Simulation summary

## amorphous SiO2 with 4.1 F per nm², etch step (*O)SiF3 + FNO(g) → *ONO + SiF4(g) (FNO breaking the last Si-O back bond; once the site has reacted with 2 HF), at the Si that starts bonded to F at 1.56, F at 1.57, F at 1.57 and O at 1.60 Å, whose 1.60 Å bond breaks, 1.45 nm² cell
RPBE//r²SCAN+rVV10 results
remark: r2SCAN+rVV10 missed its lab check on barriers; a lower path may exist; one patch of a glass that a learned potential made; one site of one small amorphous model; the surface is metastable, as it has a lower form
activation barrier relative to the adsorbed reactants: 1.22 eV
relative TS energy (separated reactants = 0): 0.95 eV
Ea,rev (from adsorbed products): 0.26 eV

## Mo(110)-(2×1)-O surface, 0.5 ML O in threefold hollows, band of the torsion of CH3 bonded to N (one mode per cell) at the reacting site after the step SiMe3(NMe2) → SiMe3* + NMe2*, A_cell = 1.1 nm²
rev-vdW-DF2 results
remark: not checked against measurements; the product may have lower forms
out-of-plane IR intensity per cell: 0.1 km/mol

## interstitial O near the interface of amorphous HfO2 on monolayer WSe2, 6.8 Å into the amorphous HfO2 from interface 2, bonded to 3 Hf at charge 0, bonded to 3 Hf at charge -2
HSE06+D3(BJ) results
remark: one site in one model; one charge is only metastable; the defect moves or rebonds away from this site; its depth differs with its charge; this method missed its lab check; includes rebonding
ΔQ (0/-2): 24.7 amu^½ Å

## amorphous GaZnO_x (Ga/Zn = 1/1), O atom (bonded to 1 Ga and 3 Zn at 1.78 to 2.10 Å), no defects, quench #6
r²SCAN results
remark: such values missed their lab check; a learned potential made the glass
C_Q (e²qQ/h) of ¹⁷O: -2.40 MHz
electric field gradient asymmetry parameter: 0.71

## Co replacing Mo at the (114)[1-10] STGB in C11b MoSi2, solute coverage of one atom per 0.81 nm²
GGA-PBEsol results
remark: not checked against measurements
energy of the solute at its most stable segregation site minus that on a substitutional site in bulk MoSi2: -1.82 eV

## Si (Fd-3m) doped with 0.781 at.% substitutional Mn (3.9×10²⁰ cm⁻³), periodic charge-neutral doping, pristine r2SCAN lattice constants, SOC not included
r²SCAN results
remark: not checked against measurements; the valence band edge is ill-defined
doping-induced energy shift of the lowest VBM sublevel, majority spin: -0.142 eV
spectral weight of the lowest component of the split valence band maximum in the majority-spin channel: 74 %
dopant-induced shift ΔE of the second-lowest sublevel of the majority-spin valence-band edge: 0.668 eV
majority-spin spectral weight of the second-lowest level of the split valence band edge: 24 %

## reaction TiCpCl3* → Ti(cyclo[CCHCHCHCH])Cl3* + H* on Si-terminated C54-TiSi2(111) precovered with 5.1 I per nm², lateral cell area: 1.36 nm²
harmonic transition-state theory on rev-vdW-DF2 results
remark: this method missed its lab check on clean surfaces' barriers; the barrier may be too high, as the path starts above the reactants' lowest state; the surface itself rearranges; the layer rearranges into a higher form than its reference, and a lower one may exist; may be too fast, as any rise to the separated fragments isn't counted
log10 of the forward rate constant in s⁻¹ at 200 °C: -3.4
log10 of the forward rate constant in s⁻¹ at 300 °C: -0.7
log10 of the forward rate constant in s⁻¹ at 400 °C: 1.2
log10(reaction probability per collision from the gas) at 300 °C, site blocking by the layer ignored: -13.3

## short-circuited Mo(110)/ZrO2(001)/Mo(110) capacitor with a polar Pca2_1 film, 8 cation planes thick, bcc Mo strained to fit the film, abrupt single-domain model, polarization counted from cubic fluorite, with 1/2 O added and 1/2 H added for each outermost cation at its top interface, polarized toward the top interface, planes counted from the interface that the polarization points away from
r²SCAN+rVV10 results
remark: not checked against measurements
cation ⟨q_Bader⟩ in cation layer 7: 2.68 e
cation ⟨q_Bader⟩ in cation layer 8: 2.51 e

## Rh(111) (clean surface), ordered monolayer of the sulfonic acid C4H10O3S (R-SO3H → RSO3* + ½ H2, R = butyl), 2-molecule cell, 4.6 molecules/nm²
r²SCAN+rVV10 on rev-vdW-DF2 geometries results
remark: not checked against measurements
grafting energy per molecule from the vapour onto the ungrafted surface (favourable when negative): -1.72 eV
work function Φ of the uncoated substrate: 5.25 eV

## clean TiN(100), surface Ti atom (bonded to 5 N, and to O of the adsorbate; 0.1 Å below the adsorbate-free surface's top heavy atom; one of 2 alike) beside intact adsorbed RuCpEt(CO)2, adsorption density 0.86 nm⁻²
PBEsol ΔSCF on r²SCAN+rVV10 geometries results
remark: its lab check passed, but had no case like this; its calibration, in a metal, may not carry over
BE(Ti 2p3/2) relative to the Fermi edge with single-line experimental calibration: 454.94 eV

## AlIr (Pm-3m, No. 221), substitutional Mn on the Al sublattice at an anti-phase boundary on (110), R = 1/2[1-11], after in-plane sliding away from the ideal structure
RPBE on r²SCAN geometries results
remark: not checked against measurements
segregation energy at the site closest to the fault plane (negative = bound): 0.301 eV
segregation energy at the lowest-energy site near the fault (negative = bound): 0.187 eV

## vacuum-separated ZrO2 (001) slab containing 6 cation layers and constructed from the monoclinic structure (space group P21/c), unpassivated slab, 2×1 in-plane supercell, 1 Hf in place of Zr per 54 Å², dopants mid-slab
PBEsol on r²SCAN+rVV10 geometries results
remark: not checked against measurements
solution energy (taking up monoclinic HfO2 and giving off monoclinic ZrO2): 0.020 eV per Hf
magnitude of the doping-induced change in the vacuum-level step: 0.01 eV

## gaseous NbCl4(OSiMe3), name: tetrachloro(trimethylsiloxo)niobium
binary-encounter-Bethe (BEB) theory on G0W0 levels//ωB97X-D3(BJ) results
remark: not checked against measurements
σ_ion (total, electron impact, 100 eV): 31.1 Å²
σ_ion (total, electron impact, 200 eV): 24.2 Å²
σ_ion (total, electron impact, 500 eV): 14.0 Å²
σ_ion (total, electron impact, 1000 eV): 8.44 Å²

## diffusion of the pair of substitutional S and a vacancy on Co sites along the Σ11 (113)[1-10] symmetric tilt grain boundary in fluorite CoSi2
RPBE results
remark: not checked against measurements; a path might leave an antisite behind; not relaxed in its magnetic state; a lower path may exist
migration energy along [33-2]: 4.08 eV
minimum migration barrier over directions, relative to the bulk value: 1.68 eV
migration barrier in the easiest direction minus the bulk's, plus the segregation energy: -0.48 eV

## wurtzite gallium nitride, N-site F complexed with Ga-site Be (F_N–Be_Ga), charge -1, C1 but nearly Cs symmetry, atom: the defect's F, with 1 Be and 2 Ga as neighbours
r²SCAN results
largest eigenvalue of the on-site force-constant matrix (all other atoms held fixed): 11.7 eV/Å²
self-force constant along the middle principal axis with the rest of the lattice frozen: 7.10 eV/Å²
smallest eigenvalue of the on-site force-constant matrix with all other atoms held fixed: 1.85 eV/Å²

## Ge(100)-(2×1):H,OH with one of each on every dimer and all OH along the same edge of the row, C atom (in CH3; bonded to 3 H, and to Ge of the surface) of reacted InMe3 (split into C2H6In (on O) and CH3 (on Ge)), adsorption density 0.78 nm⁻²
PBEsol ΔSCF on r²SCAN+rVV10 geometries results
remark: its lab check passed, but had no case like this; other products may be lower
binding energy Eb of the carbon 1s level with respect to the vacuum level of the surface without adsorbates (calibrated to one measured line): 288.84 eV